* Mn5VCl12 in C2/m, no. 12: r²SCAN+U+rVV10 in-plane hole mass 21 m0, effective hole mass for density of states calculations 19 m0, effective density of states in the valence band at 300 K 2.1e+21 cm⁻³, E(VB) − E(VB−1) in the spin channel of the valence-band maximum 0.00 eV, absolute energy difference between the majority- and minority-spin VBMs 1.14 eV
* C8H11ClCoN3O5P in C2/m, no. 12: r²SCAN+rVV10 in-plane hole mass 15 m0, effective hole mass for density of states calculations 8.5 m0, effective density of states in the valence band at 300 K 6.2e+20 cm⁻³, E(VB) − E(VB−1) in the spin channel of the valence-band maximum 0.00 eV, absolute energy difference between the majority- and minority-spin VBMs 0.27 eV
* MnH2Cl2 in C2/m, no. 12: r²SCAN+U+rVV10 in-plane hole mass 1.9 m0, effective hole mass for density of states calculations 4.6 m0, effective density of states in the valence band at 300 K 2.5e+20 cm⁻³, E(VB) − E(VB−1) in the spin channel of the valence-band maximum 0.00 eV, absolute energy difference between the majority- and minority-spin VBMs 1.34 eV
* CrSBr in Pmmn, no. 59: r²SCAN+rVV10 in-plane hole mass 0.83 m0, effective hole mass for density of states calculations 0.87 m0, effective density of states in the valence band at 300 K 2e+19 cm⁻³, E(VB) − E(VB−1) in the spin channel of the valence-band maximum 0.33 eV, absolute energy difference between the majority- and minority-spin VBMs 0.43 eV
* BiNpBr6 in C2/m: r²SCAN+rVV10 in-plane hole mass 1.2 m0, effective hole mass for density of states calculations 4.7 m0, effective density of states in the valence band at 300 K 2.6e+20 cm⁻³, E(VB) − E(VB−1) in the spin channel of the valence-band maximum 0.01 eV, absolute energy difference between the majority- and minority-spin VBMs 1.66 eV
* NiF4 in C2/m, no. 12: r²SCAN+U+rVV10 in-plane hole mass 5.4 m0, effective hole mass for density of states calculations 13 m0, effective density of states in the valence band at 300 K 1.1e+21 cm⁻³, E(VB) − E(VB−1) in the spin channel of the valence-band maximum 0.00 eV, absolute energy difference between the majority- and minority-spin VBMs 0.00 eV
* CrI2Br in C2/m: r²SCAN+U+rVV10 in-plane hole mass 1.3 m0, effective hole mass for density of states calculations 1.1 m0, effective density of states in the valence band at 300 K 2.7e+19 cm⁻³, E(VB) − E(VB−1) in the spin channel of the valence-band maximum 0.48 eV, absolute energy difference between the majority- and minority-spin VBMs 0.15 eV
* PuPS4 in P-1, no. 2: r²SCAN+rVV10 in-plane hole mass 17 m0, effective hole mass for density of states calculations 11 m0, effective density of states in the valence band at 300 K 9.3e+20 cm⁻³, E(VB) − E(VB−1) in the spin channel of the valence-band maximum 0.01 eV, absolute energy difference between the majority- and minority-spin VBMs 1.05 eV